Computed values

## a free-standing (100) film of 8 cation layers cut from rutile (P42/mnm) TiO2, bare
r2SCAN+rVV10 results
remark: not checked against measurements; these methods wrongly put other TiO2 phases below rutile
energy relative to the bulk rutile (P42/mnm) phase: 246.5 meV per cation